wurtzite AlN (space group P63mc), Si on Al's site next to a vacancy of Al, charge +1, spin 3/2, about C1 symmetry, nucleus: N with 3 Al at 1.87 to 1.89 Å, with the most spin
functional: HSE06 hybrid DFT
remark: the ground state is unsure
principal ¹⁴N hyperfine value (smallest in size): -3.32 MHz
principal ¹⁴N hyperfine value (middle in size): -3.36 MHz
principal ¹⁴N hyperfine value (largest in size): 34.3 MHz
core-polarization part of the isotropic ¹⁴N hyperfine coupling: -12.5 MHz